Computed values

| Compound | Symmetry | System | Method | Result |
|---|---|---|---|---|
| Y3InO | No. 221 | temperature: 300 | self-consistent phonons (a learned potential corrected by r²SCAN, on DFT's structure as the potential relaxed it when warm) | SCPH lowest static phonon frequency of the superlattice at 300 K with an interatomic potential corrected to the r2SCAN level 50 1/cm; lowest static phonon frequency among unit-cell-doubling modes at 300 K from SCPH using an r²SCAN-corrected interatomic potential 54 1/cm; static frequency of the lowest Γ-point optical phonon at 300 K from SCPH with an r2SCAN-corrected potential 112 1/cm; degree of anharmonicity at 300 K with zero-point vibrations included (SCPH, ML potential corrected to r2SCAN) 0.17; volume at 300 K from SCPH with an r2SCAN-corrected machine-learned potential 22.01 Å³/atom; vibrational free energy at 300 K from SCPH with an r2SCAN-corrected potential -23.3 meV atom⁻¹ |
| CaPt5 | P6/mmm | - | r2SCAN | total magnetic moment per atom 0.00 μB/atom |
| Ca2Ag6B | No. 225 | - | PBEsol | E_f 0.01 eV/atom |
| MgBe2O3 | No. 44 | - | HSE06 | V/N 8.2 Å³/atom |